NiSi, (001) slab, thickness ~8 Å, Ge replacing the outermost Si atoms | GGA-PBE | mean nearest-neighbor separation 2.297 Å | separation of the outermost nuclei along the surface normal 7.721 Å | separation between a replacement atom and the closest atom in the rest of the thin film 2.396 Å